First-principles data

We ran MACE-MPA-0 (machine-learned potential) on Rb2Li2MgZnSe4 (C222) and found that its bulk modulus is 22 GPa.